DFT results

## RhZn7 intermetallic (space group Fm-3m), fixed RhPd7 cell
hybrid DFT (HSE06) results
remark: doubtful
N(E) within ~0.2 eV of E_F: 0.294 states/eV per atom

## Zr4C2AsSe (space group P-6m2)
DFT (r2SCAN) results
mass density: 6.827 g/cm^3
nearest-neighbor distance averaged over all atoms: 2.458 Å
a: 3.480 Å
lattice constant c: 12.59 Å
avg. NN distance at the Zr site (3 neighbors): 2.357 Å

## YbPt5 (space group Cm), +2% biaxial strain in the (001) plane, other dimensions held
SevenNet-l3i5 (machine-learned potential) results
strain energy: 5.119 meV/atom
mean in-plane stress σ_∥ (positive = tensile): 3.883 GPa

## Rh3CuAl4 intermetallic (space group Pmmm)
DFT-LDA results
N(E) within ~0.2 eV of E_F: 0.389 states/eV per atom